First-principles data

Crystal	Symmetry	Case	Method	Remark	Result
Mg3RhAl3Si2	P-62m	-	DFT (PBEsol)	-	lowest zone-center optical phonon frequency (negative if imaginary) 156.5 1/cm
MgCoGe	P4/nmm	-	PBEsol+DMFT	-	largest lasting magnetic moment of any d shell in the paramagnetic regime 0.159 μ_B; maximum instantaneous local moment of a d shell 1.371 μ_B; mass enhancement factor 1.289
FeY₂C₂	C2/m	V_Y[0] (5-fold site), periodic cell with 30 atoms	DFT (PBEsol)	-	DOS within ~0.4 eV of EF 0.608 states/eV per atom; spin polarization ratio near the Fermi energy 7.18 %; net spin magnetisation per cell 2.732 μ_B; maximum atom-resolved spin moment 0.729 μ_B
AgNO₃	R3̄c	Cu_Ag, site fraction 1/6	HSE06 hybrid DFT	doubtful: it includes the strain energy of another functional's geometry	energy of substitution 0.3 eV
Mg₂BaP₂O₈(101̄1) slab	P3̄	8.0 Å slab	SevenNet-0 (machine-learned potential)	-	specific surface energy 0.4 J m-2
Cu₆Pd₆Ca	C2/m	V_Cu[0] (site 1 of 2), vs. pure elements, 26 atoms/cell	DFT (PBEsol)	-	defect formation energy 1.4 eV
Cu₈Y₃Mg	Cm	V_Cu[0] (site 4 of 4), periodic cell with 36 atoms	HSE12s	-	DOS within ~0.4 eV of EF 0.495 states/eV per atom
double perovskite PtLa₂MgO₆(010) slab	-	8.5 Å slab	EV93	-	electron affinity χ 3.9 eV